Computed values

We ran ωB97M-V//r²SCAN+rVV10 on the reaction HfI3* + Cl* → Hf vacancy + HfClI3(g) at a top Hf atom (originally bonded to 4 O and 3 Cl) on Cl-terminated (1̄11) surface of monoclinic HfO₂ with 9.2 Cl atoms per nm² (in-plane supercell area: 1.31 nm2) (remark: not checked against measurements; includes the strain of a crowded layer; may include a rearrangement of the surface) and found that its E_des of the etch product is 1.71 eV.

We ran ωB97M-V//r²SCAN+rVV10 on the reaction Zr(hfac)* + 3 F* → Zr vacancy + ZrF3(hfac)(g) at a top Zr atom (originally bonded to 6 F) on beta-ZrF₄ (1̄11) (in-plane supercell area: 1.80 nm2) (remark: not checked against measurements) and found that its E_des of the etch product is 2.80 eV.

We ran HSE06-D3(BJ)//r²SCAN+rVV10 on the reaction Zn(SCH3)2* + 2 H* (on O) → Zn vacancy holding 2 H + Zn(SCH3)2(g) at a top Zn atom (originally bonded to 3 O) on bare (101̄0) face of hexagonal wurtzite ZnO (in-plane supercell area: 1.34 nm2) (remark: not checked against measurements; a state may be metastable) and found that its E_des of the etch product is 3.72 eV.

When the reaction Hf(hfac)* + 3 F* → Hf vacancy + HfF3(hfac)(g) at a top Hf atom (originally bonded to 6 F) on HfF₄(100) (in-plane supercell area: 1.52 nm2) is calculated with RPBE//r²SCAN+rVV10 (remark: not checked against measurements), the E_des of the etch product is 0.45 eV.

When the reaction Sn(OCH3)4* + 4 H* (on O) → Sn vacancy holding 4 H + Sn(OCH3)4(g) at a top Sn atom (originally bonded to 5 O) on clean SnO₂(110) (rutile) (in-plane supercell area: 1.29 nm2) is calculated with rev-vdW-DF2//r²SCAN+rVV10 (remark: not checked against measurements; a state may be metastable; sensitive to the slab's thickness), the E_des of the etch product is 2.85 eV.

We ran r²SCAN+rVV10 on the reaction Al(HCOO)3* + 3 H* (on O) → Al vacancy holding 3 H + Al(HCOO)3(g) at a top Al atom (originally bonded to 3 O) on clean (0001)-oriented α-Al₂O₃ slab (in-plane supercell area: 1.37 nm2) (remark: not checked against measurements) and found that its E_des of the etch product is 6.11 eV.

When the reaction Zr(C2H5)2* + 2 F* → ZrF2(C2H5)2(g) at the added Zr atom (originally bonded to 6 F) on β-ZrF₄(100) slab with one ZrF₄ unit added (in-plane supercell area: 1.54 nm2) is calculated with r²SCAN+rVV10 (remark: not checked against measurements), the E_des of the etch product is 2.62 eV.

When the reaction AlCl* + 2 F* → AlF2Cl(g) at the added Al atom (originally bonded to 5 F) on α-AlF₃(011̄2) with one extra AlF₃ formula unit (in-plane supercell area: 1.92 nm2) is calculated with ωB97M-V//r²SCAN+rVV10 (remark: not checked against measurements), the E_des of the etch product is 3.24 eV.

When the reaction Ni(NMe2)2* → Ni vacancy + Ni(NMe2)2(g) at a top Ni atom (originally bonded to 5 Cl) on NiCl₂(101̄4) (in-plane supercell area: 1.44 nm2) is calculated with r²SCAN+rVV10 (remark: not checked against measurements; its electronic state is in doubt), the E_des of the etch product is 3.60 eV.

When the reaction Zn(OCH3)* + Cl* → Zn vacancy + ZnCl(OCH3)(g) at a top Zn atom (originally bonded to 4 Cl) on delta-ZnCl₂ (100) (in-plane supercell area: 1.82 nm2) is calculated with rev-vdW-DF2//r²SCAN+rVV10 (remark: not checked against measurements), the E_des of the etch product is 2.60 eV.

We ran rev-vdW-DF2//r²SCAN+rVV10 on the reaction Cu(C2H5)* + Cl* → Cu vacancy + CuCl(C2H5)(g) at a top Cu atom (originally bonded to 4 Cl) on CuCl2(001) (1.67 nm² cell) (remark: not checked against measurements; a lower magnetic state may exist; a state may be metastable; an electron also moves, which the equation doesn't show; its electronic state is in doubt) and found that its E_des of the etch product is 3.19 eV.

We ran RPBE//r²SCAN+rVV10 on the reaction Ga(hfac)* + 2 F* → Ga vacancy + GaF2(hfac)(g) at a top Ga atom (originally bonded to 3 F and 2 O) on (010) surface of fluorinated β-Ga₂O₃, 11.6 F atoms/nm² (in-plane supercell area: 1.37 nm2) (remark: not checked against measurements; a state may be metastable; the surface is metastable, as it has a lower form) and found that its E_des of the etch product is 1.20 eV.

We ran RPBE//r²SCAN+rVV10 on the reaction La(OCH3)2* + F* → La vacancy + LaF(OCH3)2(g) at a top La atom (originally bonded to 9 F) on LaF3(0001) (1.33 nm² cell) (remark: not checked against measurements) and found that its E_des of the etch product is 2.84 eV.

We ran rev-vdW-DF2//r²SCAN+rVV10 on the reaction CoI* + Cl* → Co vacancy + CoClI(g) at a top Co atom (originally bonded to 5 Cl) on CoCl₂(101̄4) (in-plane supercell area: 1.49 nm2) (remark: not checked against measurements) and found that its E_des of the etch product is 2.14 eV.

We ran r²SCAN+rVV10 on the reaction GaCl2* + F* → GaFCl2(g) at the added Ga atom (originally bonded to 6 F) on GaF₃(011̄2) slab with one more GaF₃ unit (in-plane supercell area: 2.01 nm2) (remark: not checked against measurements) and found that its E_des of the etch product is 2.65 eV.